Computed values

a-(Ga2O3)0.466(SiO2)0.366(In2O3)0.061(ZnO)0.107
functional: r²SCAN+rVV10
remark: a learned potential made the glass
average Z*(Ga): 2.89 e
average Z*(In): 3.20 e
average Z*(O): -1.86 e
average Z*(Si): 3.24 e
average Z*(Zn): 2.17 e